First-principles data

LDA predicts that Mo₂O₂BrCl₇ (P1) (remark: doubtful: it includes the strain energy of another functional's geometry) has an energy of mixing from MoOCl4 and MoOBr4 in the I4 structure of 1.123 meV/atom.
r²SCAN+rVV10 gives Mo₂O₂Br₇Cl (P1) an energy of mixing from MoOCl4 and MoOBr4 in the I4 structure of 1.168 meV/atom.